DFT results

Cs2ReFBr5 (I4mm, #107), (100) facet, thickness t = 14.9 Å by r2SCAN+D3(BJ) (remark: not the ground state) → valence band maximum below the vacuum level 5.89 eV
Na2In2GeSe6 (Cc, #9), Sb incorporated on the Ge sublattice, sublattice concentration 1/4 by PBEsol → lattice parameter a 12.78 angstrom, cell length b 8.167 angstrom, cell parameter along the c axis 12.83 angstrom, mean distance between the dopant and its 4 nearest neighbours 2.606 angstrom, change in cell volume per atom 0.795 %
TiAuZnGa (Pmmm, #47) by PBEsol → mean density of states in a window of roughly ±0.4 eV centred on EF 0.586 states/eV per atom
Cs2TlTiBr6 (I4/mmm), I substituting for Br, 1 in 18 by PBEsol → lattice parameter a 7.983 angstrom, cell parameter along the c axis 11.44 angstrom, mean dopant–nearest-neighbour distance 2.805 angstrom, change in cell volume per atom 1.319 %
ordered Sn0.25Ge0.75 (I-42d, #122), In incorporated on the Sn sublattice, sublattice concentration 1/8 by PBEsol → mean density of states in a window of roughly ±0.4 eV centred on EF 0.138 states/eV per atom
Ta3Nb2VC6 (C2/m, #12), neutral vacant Nb site, 36 atoms per supercell, pure elements as reference by rev-vdW-DF2 (remark: doubtful: it includes the strain energy of another functional's geometry) → E_form 4.30 eV
KCuTe (P6_3/mmc, #194), (11-20) facet, thickness t = 11.0 Å by PBEsol → electron affinity 2.63 eV
V (Fd-3m), (111) surface, 9.9 Å film by AM05 → work function 3.97 eV [observed: V (bcc, Im-3m): work function = 4.11 eV (photoelectric)]
langasite-type Ca3Ga3Si2TaO14, Se incorporated on the O sublattice (next to 1 Ga and 1 Ta), sublattice concentration 1/28 by HSE06 → calculated largest gap near EF 4.215 eV, calculated energy gap between occupied and unoccupied states 4.215 eV
Ta3NbCr8 (P-4m2) by PBEsol → mean density of states in a window of roughly ±0.4 eV centred on EF 1.073 states/eV per atom, ΔE_mix vs. Fd-3m TaCr2 and Fd-3m NbCr2 -0.316 meV per atom
TiIr2 (Fd-3m, #227) by r2SCAN → formation energy from the elements -0.43 eV/atom
Li8TeSe3O16 (P2, #3) by SOGGA (remark: doubtful) → hole effective mass mh* harmonically averaged over directions 3.196 m₀